Q: What does DFT-HSE06 give for the (011) surface of Li3Ga(BO3)2 (P-1) (ending in Li over LiO2, from the bulk band edges)?
A: The IP is 7.39 eV.

Q: What does DFT-HSE06 give for AuPS4(01-1) (P-1) (S termination above S and S, from the bulk band edges)?
A: The IP is 6.43 eV.

Q: What does DFT-HSE06 give for the (110) surface of AgAlSeS (I212121) (ending in S over AgAl, from the bulk band edges)?
A: The IP is 6.61 eV.

Q: What does r²SCAN+rVV10 give for the (100) surface of Nd2Te3 (Pnma) (ending in Te over Nd and Te, from the bulk band edges) (remark: 4f levels left out)?
A: The IP is 5.04 eV.

Task: estimate the DFT-HSE06 result for γ-V2Cu2O7(001) (a half-occupied layer of Cu termination above O, 2 O and V, from the bulk band edges).
Answer: IP 7.91 eV

Q: What does DFT-r2SCAN give for Mg3PtO8B2(11-1) (C2/m) (O termination above 2 O, from the bulk band edges)?
A: The IP is 6.77 eV.

Q: What does r²SCAN+U give for TaMnCa2O6(010) (P21/m) (Ca2O2 termination above 2 O, from the bulk band edges)?
A: The IP is 3.41 eV.

Q: What does DFT-HSE06 give for GaInCu2Se4(102) (I-42m) (Se termination above Cu2InGaSe2, from the bulk band edges)?
A: The IP is 5.58 eV.